DFT results

| crystal | system | functional | remark | length of the hop over the barrier [Å] | largest net move of an atom of the glass in the hop over the barrier [Å] | barrier of that single hop from its shallower side (at coarser settings) [eV] | barrier of that single hop from its deeper side (at coarser settings) [eV] |
|---|---|---|---|---|---|---|---|
| SiO2 glass of ordinary density modelled by the bond-switching method | one CH4 molecule, diffusion bottleneck of a single cell, in an Si7O7 ring, centered 2.29 Å from the closest atom of the guest-free glass, closest contact d(H–O) = 2.18 Å | r2SCAN+rVV10 | the glass is a bond-switching model | 5.2 | 0.3 | 1.11 | 1.58 |